Simulation summary

crystal; symmetry; system; theory; energy relative to the Ibam order [meV/atom]
orthorhombic lithium selenogallate; Pccm, orthorhombic; Pccm order with 50% unlike pairs; r2SCAN+D3(BJ); 22.02